r2SCAN run on NaPHSe3 in C2/m finished: electron mass (along b) = 0.29 m_e, electron mass (at 3° from a) = 0.34 m_e, electron mass (at 3° from the normal to the ab plane) = 1.5 m_e
r2SCAN run on Rb3Ba2NpO6 in C2/m finished: electron mass (at 3° from a) = 5.7 m_e, electron mass (along b) = 15 m_e, electron mass (at 3° from the normal to the ab plane) = 23 m_e
r2SCAN+rVV10 run on rubidium terbium holmium telluride Rb2TbHoTe4 in P2/m finished: electron mass (along b) = 0.42 m_e, electron mass (at 2° from a) = 0.43 m_e, electron mass (at 2° from the normal to the ab plane) = 0.72 m_e
r2SCAN+rVV10 run on C14H18O4 in P21 finished: electron mass (along b) = 3.5 m_e, electron mass (normal to the ab plane) = 4.6 m_e, electron mass (along a) = 11 m_e
r2SCAN run on sodium dysprosium oxide NaDyO2 in I41/amd finished: electron mass (in the ab plane) = 0.45 m_e, electron mass (along c) = 0.36 m_e
r2SCAN+rVV10 run on Na3Ba2USe6 in C2/m finished: electron mass (along b) = 4.7 m_e, electron mass (along a) = 9.0 m_e
r2SCAN+rVV10 run on C11H10O5 in P21 finished: electron mass (along b) = 5.4 m_e, electron mass (at 3° from a) = 32 m_e
r2SCAN+U run on LaTi6O12 in Cm finished: electron mass (at 19° from a) = 4.1 m_e, electron mass (along b) = 5.9 m_e, electron mass (at 19° from the normal to the ab plane) = 12 m_e
r2SCAN+U run on cesium molybdenum fluoride Cs3MoF7 in P4/mbm finished: electron mass (along c) = 7.9 m_e
r2SCAN+rVV10 run on RbCaNdCl6 in P-31c finished: electron mass (in the ab plane) = 5.0 m_e, electron mass (along c) = 18 m_e
r2SCAN+rVV10 run on niobium rhodium sulfide NbRhS4 in Pmn21 finished: electron mass (along a) = 0.56 m_e, electron mass (along b) = 4.7 m_e, electron mass (along c) = 7.0 m_e
r2SCAN+U run on Ti4O5 in I4/m finished: electron mass (in the ab plane) = 1.0 m_e, electron mass (along c) = 1.4 m_e
r2SCAN+rVV10 run on barium tin sulfide Ba2SnS5 in P21/c finished: electron mass (at 18° from the normal to the bc plane) = 0.97 m_e, electron mass (along b) = 1.2 m_e, electron mass (at 18° from c) = 1.8 m_e
r2SCAN run on lanthanum yttrium neptunium oxide La2YNpO8 in P2/m finished: electron mass (along a) = 1.3 m_e
r2SCAN+rVV10 run on C7H10N2O5 in P21 finished: electron mass (along a) = 6.5 m_e, electron mass (along b) = 9.8 m_e
r2SCAN+rVV10 run on C15H10ClNO in P-1 finished: electron mass (at 16° from [11−1]) = 3.3 m_e, electron mass (at 26° from [101]) = 6.9 m_e, electron mass (at 22° from b) = 14 m_e